Formula  Case  Method  Remark  Log10 of the reverse rate constant in s⁻¹ (250 °C)  Log10 of the reaction probability per collision (250 °C)
bare ruthenium(0001)  reaction C3H7O* + H2O → iPrOH + OH* at a full inhibitor layer of isopropanol (bound by iPrOH → C3H7O* + ½ H2; 3.8 per nm²), 1.57 nm² surface unit cell, gas-phase pressure of 10 Pa  transition-state theory on rev-vdW-DF2//r2SCAN+rVV10  r2SCAN+rVV10 missed its lab check on layers' densities and losses; a lower path may exist; a structure isn't fully relaxed  10.4  -5.5